formula, space group, theory, result
orthorhombic Rh₃PdSn₂, Pmc2₁, r2SCAN meta-GGA, Rh–Sn nearest-neighbor distance 2.62 angstrom; Pd–Sn nearest-neighbor distance 2.72 angstrom
Na2NpPuS4, P2/m, r2SCAN meta-GGA, Np–S nearest-neighbor distance 2.81 angstrom; Pu–S nearest-neighbor distance 2.81 angstrom; Na–S nearest-neighbor distance 2.95 angstrom
monoclinic Tl₂MnBr₄, P2₁/m, r²SCAN+U+rVV10, Mn–Br nearest-neighbor distance 2.48 angstrom; Tl–Br nearest-neighbor distance 3.27 angstrom
orthorhombic TlMn₂Cl₅, Cmcm, r²SCAN+U+rVV10, Mn–Cl nearest-neighbor distance 2.47 angstrom; Tl–Cl nearest-neighbor distance 3.14 angstrom
monoclinic C₄H₄Ag₂O₄S, P2₁/c, r²SCAN+rVV10, H–C nearest-neighbor distance 1.09 angstrom; C–O nearest-neighbor distance 1.25 angstrom; C–S nearest-neighbor distance 1.81 angstrom; Ag–O nearest-neighbor distance 2.23 angstrom
monoclinic RbMnBr₄, C2/c, r²SCAN+U+rVV10, Mn–Br nearest-neighbor distance 2.44 angstrom; Rb–Br nearest-neighbor distance 3.41 angstrom
rhombohedral Lu₆RuO₁₂, R3̄, r2SCAN meta-GGA, Ru–O nearest-neighbor distance 1.95 angstrom; Lu–O nearest-neighbor distance 2.14 angstrom
orthorhombic LiSm₂MnS₅, Cmc2₁, r2SCAN meta-GGA, Li–S nearest-neighbor distance 2.31 angstrom; Mn–S nearest-neighbor distance 2.34 angstrom; Sm–S nearest-neighbor distance 2.82 angstrom
W2RuPt, P4/mmm, r2SCAN meta-GGA, Ru–Pt nearest-neighbor distance 2.76 angstrom; minimum W–W interatomic distance 2.76 angstrom
C6H10GdN3O11P2, C2/c, r²SCAN+rVV10, O–H nearest-neighbor distance 0.98 angstrom; C–H nearest-neighbor distance 1.09 angstrom; O–N nearest-neighbor distance 1.23 angstrom; C–O nearest-neighbor distance 1.24 angstrom; C–N nearest-neighbor distance 1.33 angstrom; P–O nearest-neighbor distance 1.50 angstrom
orthorhombic NaLiCdBr₄, Imma, r²SCAN+rVV10, Li–Br nearest-neighbor distance 2.50 angstrom; Cd–Br nearest-neighbor distance 2.72 angstrom; Na–Br nearest-neighbor distance 2.86 angstrom
tetragonal LaUCd₂Sb₂O₂, P4mm, r2SCAN meta-GGA, U–O nearest-neighbor distance 2.40 angstrom; La–O nearest-neighbor distance 2.45 angstrom; Cd–Sb nearest-neighbor distance 2.90 angstrom
monoclinic CHLiO₂, C2/c, r²SCAN+rVV10, H–C nearest-neighbor distance 1.11 angstrom; C–O nearest-neighbor distance 1.25 angstrom; Li–O nearest-neighbor distance 1.91 angstrom
Lu5GaS9, P-1, r2SCAN meta-GGA, Ga–S nearest-neighbor distance 2.25 angstrom; Lu–S nearest-neighbor distance 2.62 angstrom
tetragonal Mg₂Co₅GaB₂, P4/mbm, r2SCAN meta-GGA, Co–B nearest-neighbor distance 2.00 angstrom; Co–Ga nearest-neighbor distance 2.45 angstrom; Mg–B nearest-neighbor distance 2.48 angstrom
orthorhombic Gd₃NiSi₂, Pnma, r2SCAN meta-GGA, Ni–Si nearest-neighbor distance 2.43 angstrom; Gd–Ni nearest-neighbor distance 2.84 angstrom
triclinic C₁₂H₁₁NO₂, P1̄, r²SCAN+rVV10, C–H nearest-neighbor distance 1.08 angstrom; C–N nearest-neighbor distance 1.16 angstrom; C–O nearest-neighbor distance 1.21 angstrom; minimum C–C interatomic distance 1.36 angstrom
triclinic AgH₃F₆, P1̄, r²SCAN+rVV10, H–F nearest-neighbor distance 0.96 angstrom; Ag–F nearest-neighbor distance 1.90 angstrom
tetragonal LaIr₂Si₂N, I4/mmm, r2SCAN meta-GGA, Si–N nearest-neighbor distance 1.72 angstrom; Ir–Si nearest-neighbor distance 2.36 angstrom; La–N nearest-neighbor distance 2.87 angstrom
orthorhombic VO, Pmmn, r²SCAN+U, V–O nearest-neighbor distance 2.15 angstrom
CaSb4Te7, P-3m1, r²SCAN+rVV10, Sb–Te nearest-neighbor distance 2.99 angstrom; Ca–Te nearest-neighbor distance 3.14 angstrom
monoclinic BaCuS₃, P2₁, r²SCAN+rVV10, minimum S–S interatomic distance 2.07 angstrom; Cu–S nearest-neighbor distance 2.24 angstrom; Ba–S nearest-neighbor distance 3.14 angstrom
triclinic ordered AuIn₀.₈Ga₀.₂, P1, r2SCAN meta-GGA, Au–Ga nearest-neighbor distance 2.61 angstrom; Au–In nearest-neighbor distance 2.76 angstrom
rhombohedral Zr₂Pt₃Au₃, R32, r2SCAN meta-GGA, Pt–Au nearest-neighbor distance 2.64 angstrom; Zr–Pt nearest-neighbor distance 2.89 angstrom